DFT results

| Formula | Symmetry | System | Method | Remark | Smallest eigenvalue of the on-site force-constant matrix of Ni [eV/Å²] | Ni self-force constant in the principal direction of intermediate stiffness [eV/Å²] | Ni self-force constant along the stiffest principal axis [eV/Å²] |
|---|---|---|---|---|---|---|---|
| 4H-SiC | No. 186 | Ni_C defect, 4H structure, k site of the C sublattice, charge-neutral defect | hybrid DFT (HSE06) | from a small supercell, whose images affect the defect strongly | 12.7 | 18.4 | 33.2 |
| α-GaN | - | Ni_Ga defect, charge-neutral, N↑ − N↓ = 3 | hybrid DFT (HSE06) | one k-point may split these falsely by several percent | 15.4 | 15.7 | 16.0 |
| wurtzite AlN | P63mc | interstitial Ni, charge +2, 2 unpaired electrons | DFT-PBEsol | - | 11.6 | 19.0 | 19.0 |